When CaNiO in #131 is calculated with r²SCAN, the Hill-averaged shear modulus G$_{H}$ is 53.17 GPa, the aggregate Young's modulus Y (VRH) is 136.6 GPa, the single-crystal elastic constant C11 is 285.5 GPa, the single-crystal elastic constant C12 is 58.67 GPa, the single-crystal elastic constant C13 is 45.35 GPa and the single-crystal elastic constant C33 is 137.9 GPa.
When K$_{5}$PtAuO$_{2}$ in #123 is calculated with GGA-PBEsol, the Hill-averaged shear modulus G$_{H}$ is 12.70 GPa, the aggregate Young's modulus Y (VRH) is 32.45 GPa, the single-crystal elastic constant C11 is 49.24 GPa, the single-crystal elastic constant C12 is 6.07 GPa, the single-crystal elastic constant C13 is 9.40 GPa and the single-crystal elastic constant C33 is 76.11 GPa.
We ran SevenNet-0 (machine-learned potential) on CsVCl$_{6}$ in #12 and found that its Hill-averaged shear modulus G$_{H}$ is 2.10 GPa, its aggregate Young's modulus Y (VRH) is 5.89 GPa, its ΔE relative to R$\bar{3}$m is -5.76 meV/atom, its Poisson's ratio ν$_{H}$ in the Hill approximation is 0.401, its polycrystalline longitudinal sound velocity is 2.239 km/s and its S-wave velocity of the polycrystalline material is 0.909 km/s.
When Mo15Co in Pm-3m is calculated with EAM (force field), the Hill-averaged shear modulus G$_{H}$ is 116.5 GPa, the aggregate Young's modulus Y (VRH) is 301.5 GPa, the single-crystal elastic constant C11 is 413.6 GPa, the single-crystal elastic constant C12 is 158.5 GPa, the single-crystal elastic constant C44 is 109.7 GPa and the Poisson's ratio ν$_{H}$ in the Hill approximation is 0.294.